| Crystal | Space group | Case | lab value | Functional | Remark | Result |
|---|---|---|---|---|---|---|
| BaSnO$_{3}$(11$\bar{2}$0) | R$\bar{3}$ | 8.5 Å thin film | BaSnO3 (cubic): band gap 2.95 eV (single crystal, indirect, undoped, optical absorption) | PBEsol | - | calculated VBM–CBM gap 2.34 eV |
| In5S8 | I-4m2 | neutral S interstitial, 26-atom cell, S-rich | - | r2SCAN | - | ΔE$_{f}$ -1.00 eV |
| Ta$_{4}$Mn | I4/m | - | - | HSE06 | - | electronic density of states near the Fermi level (within about 0.2 eV) 0.638 states/eV per atom |
| VFe$_{2}$Pt$_{2}$ | - | film with its surfaces parallel to the (001) planes, thickness ≈ 8 Å, indexed as {110} in the underlying tetragonal cell, Ni substituted for the outermost Pt | - | PBEsol | doubtful | electronic density of states near the Fermi level (within about 0.2 eV) 1.265 states/eV per atom; spin polarisation in the vicinity of the Fermi level -33.77 %; maximum local spin moment 2.611 μB |